formula; symmetry; functional; calculated band gap [eV]
CsPt₂Se₃; R3̄m, no. 166; hybrid DFT (HSE06); 1.8